Calculated properties

UCuSb2 (P4/nmm, No. 129), (100) surface plane, 8.6 Å thick film by r2SCAN meta-GGA (remark: doubtful: it includes the strain energy of another functional's geometry) => surface energy 0.82 J m⁻²
Mg4La2PtAg (Amm2, No. 38), (110) surface plane, 3.9 Å thick film by HSEsol (remark: doubtful: it includes the strain energy of another functional's geometry) => surface energy 0.94 J m⁻²
NbW3Mo8 (Cmmm), (010) surface, 4.7 Å film by HSE06 hybrid DFT (remark: doubtful: it includes the strain energy of another functional's geometry) => surface energy 4.12 J m⁻²
ZrTiPdIn (P4mm), (110) surface, 10.6 Å film by HSE06 hybrid DFT (remark: doubtful: it includes the strain energy of another functional's geometry) => surface energy 1.36 J m⁻²
Ti2Pd2In (P4/mbm, No. 127), (100) surface plane, 7.4 Å thick film by HISS (remark: doubtful: it includes the strain energy of another functional's geometry) => surface energy 1.88 J m⁻²
BiInO3 (Pna21, No. 33), (100) surface plane, 6.0 Å thick film by PBEsol+D3 (remark: doubtful: it includes the strain energy of another functional's geometry) => surface energy 1.16 J m⁻²
ScBN2 (P3m1, No. 156), (11-20) surface plane, 6.1 Å thick film by HSE06 hybrid DFT => surface energy -1.14 J m⁻²
ScNbO4 (C2/m, No. 12), (110) surface plane, 7.4 Å thick film by MS-B86bl (remark: doubtful: it includes the strain energy of another functional's geometry) => surface energy 0.50 J m⁻²
ordered In0.5Al0.5Se (I4/mcm, No. 140), (100) surface plane, 12.2 Å thick film by MACE-MPA-0 (machine-learned potential) => surface energy 0.10 J m⁻²
Sc6Se2S3 (C2/m, No. 12), (010) surface plane, 16.4 Å thick film by DFT (PBEsol) => surface energy 1.14 J m⁻²
cobaltite (CoAsS), (010) surface plane, 11.0 Å thick film by HSEsol (remark: doubtful: it includes the strain energy of another functional's geometry) => surface energy 1.63 J m⁻²
CaMg2Cu4 (I4/mmm, No. 139), (100) surface plane, 6.6 Å thick film by PET-OMat-S (machine-learned potential) => surface energy 1.12 J m⁻²
LaZnSi (P-6m2), (11-20) surface, 16.7 Å film by r2SCAN meta-GGA => surface energy 1.36 J m⁻²
Ti6C3O2 (C2/m, No. 12), (110) surface plane, 4.3 Å thick film by DFT (PBEsol) => surface energy 2.89 J m⁻²
ZnVO3 (P-1), (001) surface, 10.0 Å film by PET-OMat-S (machine-learned potential) => surface energy 0.45 J m⁻²
Ti2Ga5 (P4/mbm), (100) surface, 13.6 Å film by HSE06 hybrid DFT (remark: doubtful: it includes the strain energy of another functional's geometry) => surface energy 1.66 J m⁻²